Relaxed structures from a DFT study of atomic Cl adsorbed on Si-terminated NiSi2(111) precovered with 5.2 Cl per nm²

They can include metastable forms and reference structures, such as a clean host or a free molecule. Learned potentials proposed many of the starting structures, and made any amorphous part.

A slab (Cl7Ni36Si72), relaxed in rev-vdW-DF2 with the first 54 atoms held:
115
Lattice="11.5344 0 0 -5.7672 9.9891 0 0 0 27.5" pbc="T T F"
Si 0 2.22 6
Si 3.845 2.22 6
Si 7.69 2.22 6
Si -1.922 5.55 6
Si 1.922 5.55 6
Si 5.767 5.55 6
Si -3.845 8.879 6
Si 0 8.879 6
Si 3.845 8.879 6
Ni 1.922 1.11 6.785
Ni 5.767 1.11 6.785
Ni 9.612 1.11 6.785
Ni 0 4.44 6.785
Ni 3.845 4.44 6.785
Ni 7.69 4.44 6.785
Ni -1.922 7.769 6.785
Ni 1.922 7.769 6.785
Ni 5.767 7.769 6.785
Si 0 0 7.57
Si 3.845 0 7.57
Si 7.69 0 7.57
Si -1.922 3.33 7.57
Si 1.922 3.33 7.57
Si 5.767 3.33 7.57
Si -3.845 6.659 7.57
Si 0 6.659 7.57
Si 3.845 6.659 7.57
Si 1.922 1.11 9.139
Si 5.767 1.11 9.139
Si 9.612 1.11 9.139
Si 0 4.44 9.139
Si 3.845 4.44 9.139
Si 7.69 4.44 9.139
Si -1.922 7.769 9.139
Si 1.922 7.769 9.139
Si 5.767 7.769 9.139
Ni 0 0 9.924
Ni 3.845 0 9.924
Ni 7.69 0 9.924
Ni -1.922 3.33 9.924
Ni 1.922 3.33 9.924
Ni 5.767 3.33 9.924
Ni -3.845 6.659 9.924
Ni 0 6.659 9.924
Ni 3.845 6.659 9.924
Si 0 2.22 10.709
Si 3.845 2.22 10.709
Si 7.69 2.22 10.709
Si -1.922 5.55 10.709
Si 1.922 5.55 10.709
Si 5.767 5.55 10.709
Si -3.845 8.879 10.709
Si 0 8.879 10.709
Si 3.845 8.879 10.709
Si -1.895 3.313 12.288
Si 1.951 3.31 12.296
Si 5.794 3.312 12.296
Si -3.816 6.644 12.296
Si 0.027 6.642 12.295
Si 3.874 6.642 12.306
Si -5.736 9.973 12.296
Si -1.893 9.972 12.285
Si 1.95 9.974 12.295
Ni 0.03 2.202 13.034
Ni 3.875 2.194 13.032
Ni 7.718 2.203 13.034
Ni -1.894 5.533 13.034
Ni 1.95 5.53 13.037
Ni 5.798 5.531 13.039
Ni -3.808 8.866 13.032
Ni 0.025 8.864 13.031
Ni 3.875 8.864 13.037
Si 9.642 1.094 13.847
Si 0.029 4.421 13.847
Si 3.873 4.413 13.826
Si 7.721 4.421 13.847
Si 1.945 7.756 13.825
Si 5.804 7.757 13.826
Si 1.948 1.095 13.851
Si 5.803 1.095 13.851
Si -1.891 7.745 13.851
Si 0.053 2.189 15.48
Si 3.898 2.183 15.482
Si 7.743 2.19 15.48
Si -1.871 5.516 15.48
Si 1.973 5.515 15.523
Si 5.824 5.516 15.528
Si -3.787 8.851 15.481
Si 0.047 8.851 15.481
Si 3.899 8.852 15.523
Ni 1.979 1.077 16.111
Ni 5.821 1.077 16.113
Ni 9.666 1.083 16.109
Ni 0.049 4.405 16.109
Ni 3.898 4.4 16.071
Ni 7.748 4.405 16.11
Ni -1.868 7.738 16.113
Ni 1.971 7.741 16.069
Ni 5.828 7.742 16.072
Si -1.871 3.299 16.939
Si -1.869 9.958 16.945
Si 1.978 3.295 16.98
Si 5.816 3.295 16.978
Si -3.791 6.633 16.978
Si 0.053 6.633 16.978
Si 3.898 6.628 16.959
Si -5.71 9.957 16.98
Si 1.971 9.955 16.978
Cl 3.9 6.626 19.03
Cl 1.98 3.301 19.056
Cl 5.823 3.302 19.055
Cl -3.794 6.623 19.054
Cl 0.066 6.627 19.054
Cl 1.981 9.947 19.054
Cl -5.714 9.951 19.056
